Calculated properties

When Rb2MgH4 (Pnma) is calculated with r2SCAN, the V_zz(Mg) is 0.46 ×10²¹ V/m², the (V_xx − V_yy)/V_zz at the Mg site is 0.65, the size of the Mg NMR quadrupolar coupling C_Q is 2.21 MHz and the highest ν_NQR(Mg) is 0.620 MHz.